Calculated properties

According to HSE06-D3(BJ)//r2SCAN+rVV10 with a ωB97M-V cluster correction, the etch step (*Si)3Si• + CHF3(g) → (*Si)3SiF + CHF2(g) (the dangling bond taking F from CHF3) on Si(111) with a monolayer of H (one on each outermost Si atom) (1.15 nm² slab model) (remark: not checked against measurements) has an E_ads of the reactant (negative if bound) of -0.13 eV, an overall reaction energy (isolated reactants to isolated products) of -0.31 eV, a ΔE (separated reactants → adsorbed products) of -0.44 eV and an E_des of the gaseous product of 0.13 eV. According to r2SCAN+rVV10, one S atom on suspended graphene with a hexagonal hexavacancy whose 6 edge carbons are substituted with N (in the landing configuration) has an out-of-plane distance from the sheet's midplane of 0.02 angstrom, a q_Bader(S) of 0.56 e, a magnetic moment in the PAW sphere of S of 0.52 μB, a shortest distance between the guest S and the N atoms of the sheet of 1.72 angstrom and a max. atomic displacement (sheet) of 0.05 angstrom. According to rev-vdW-DF2, Zn in place of one Al atom 4.7 Å below the Al(111) surface (remark: this method missed its lab check on pure metals) has a Zn_Al defect formation energy with chemical potentials from solid Zn and solid Al of 0.11 eV. According to r2SCAN+rVV10, ZrO2:Ge (polar orthorhombic, Pca2_1) with Ge on 3.12% of cation sites and 3.12% of O sites vacant, the vacancies uncompensated (fully relaxed, single Zr31GeO62 SQS) has a cell volume normalised by the number of cation sites of 33.98 Å³ and a mean displacement of the anions along the polar axis from the cubic fluorite positions of 0.262 angstrom.